HSE06 gives Si on Al's site near the interface of amorphous Al2O3 on amorphous InGa3Zn2O8 (1.2 Å into the amorphous Al2O3 from interface 2, at a site bonded to 4 O) (remark: one site in one model; shallow levels aren't counted) a q for E_VBM ≤ EF ≤ E_CBM in a-InGa3Zn2O8 of 1 e. HSE06 predicts that substitutional Si on an Hf site near the amorphous HfO2/amorphous InGa3Zn2O8 interface (distance to interface 2 = 0.8 Å, in a-HfO2, O coordination number 6) (remark: one site in one model; shallow levels aren't counted) has a q for E_VBM ≤ EF ≤ E_CBM in a-InGa3Zn2O8 of 0.00 e.